AtCl3 in Cmc2_1, No. 36 / rVV10 / shear modulus (Hill average) 5.02 GPa / Young's modulus (Hill average) 13.54 GPa / Poisson's ratio (Hill average) 0.349
W5Ta4 in I4/mmm, No. 139 / EAM (force field) / shear modulus (Hill average) 108.3 GPa / Young's modulus (Hill average) 284.0 GPa / elastic constant C11 370.8 GPa / elastic constant C12 197.4 GPa / elastic constant C13 189.4 GPa / elastic constant C33 369.1 GPa